First-principles data

Formula, Space group, Method, Result
Ag12CuAu, Cmmm, WC, average DOS within approximately ±0.4 eV of the Fermi level 0.262 states/eV per atom
Ge₂N₂O, Cmc2₁, GW (G0W0 from r2SCAN), computed largest Eg near the Fermi energy 5.000 eV; computed ε(lowest unoccupied) − ε(highest occupied) 5.000 eV